Computed values

Calculations on NbWMo2Se8 [P3m1] (at a pressure of 4 GPa) with PBE+D3(BJ) yield a N(E) within ~0.4 eV of E_F of 0.216 states/eV per atom.